DFT results

Co2NiIn (I4/mmm) was studied in SevenNet-0 (machine-learned potential), where its average volume per atom equals 13.3 Å3/atom. Zn5STe4 (R3m) (-1.2% biaxial strain parallel to (0001)) was studied in DFT-PBEsol, where its electron effective mass equals 0.11 mₑ. La3Co3Sb4 (I-43d) was studied in DFT-PBE, where its net spin moment equals 0.37 Bohr magnetons per atom. Ru3HgC (Pm-3m) (-2% uniaxial strain along [110]) was studied in DFT-r2SCAN (remark: doubtful), where its net spin moment equals 0.44 Bohr magnetons per atom.